r2SCAN+rVV10 run on HfIn2I6 in R-3, no. 148 finished: atomic volume = 40 Å3/atom
r2SCAN+rVV10 run on TiLaCsS4 in P212121, no. 19 finished: atomic volume = 30 Å3/atom